Computed values

r²SCAN run on tetragonal intermetallic Ir4CoAl5(1 1 0) (No. 123), 6.3 Å film (remark: doubtful) finished: maximum local spin moment = 1.186 Bohr magnetons
vdW-DF run on orthorhombic BaMgO2 (barium magnesium oxide) (No. 62) finished: me* = 0.55 m_0
GGA-PBEsol run on tetragonal intermetallic ScPtIn2 (No. 139) finished: lowest zone-center optical phonon frequency (negative if imaginary) = 38.37 cm⁻¹
TM run on Ba2Ta5Nb3O12 (Fmmm) (remark: doubtful: it includes the strain energy of another functional's geometry) finished: alloy formation enthalpy from the P4/mmm parent compounds BaNb4O6 and BaTa4O6 = -4.736 meV/atom
GGA-PBEsol run on tetragonal intermetallic Pt2Sn (No. 139) finished: cell volume per atom = 19 A^3/atom
LDA run on HfZrTiN2 (Cm) (remark: doubtful: it includes the strain energy of another functional's geometry) finished: enthalpy of formation = -1.8 eV/atom
GGA-PBEsol run on tetragonal intermetallic YRhAu2 (No. 139) finished: calculated band-gap energy = 0.0 eV
BEEF-vdW run on orthorhombic Ag3VTe4 (silver vanadium telluride) (No. 31), I_Te center (site 3 of 3), 1 in 16 finished: calculated electronic gap between occupied and empty levels = 0.000 eV
HSE run on hexagonal intermetallic Pt3Pd3Zn (No. 176), V_Pt (q = 0) center, 28-atom cell finished: density of electronic states g(E) within roughly 0.4 eV on either side of the Fermi level = 0.867 states/eV per atom
r2SCAN+rVV10 run on ZrAgAl (P63/mmc), (11-20) surface, 4.5 Å film finished: density of electronic states g(E) within roughly 0.2 eV on either side of the Fermi level = 0.896 states/eV per atom
GFN1-xTB (tight binding) run on monoclinic SnSi7 (tin silicide) (No. 11), Al_Sn center, 1 in 8 finished: density of electronic states g(E) within roughly 0.4 eV on either side of the Fermi level = 0.143 states/eV per atom
GGA-PBEsol run on orthorhombic SrYCuS3 (strontium yttrium copper sulfide) (No. 63), Sr_Y (q = 0) center, 36-atom cell, from the pure elements finished: defect formation enthalpy ΔHf = 2.0 eV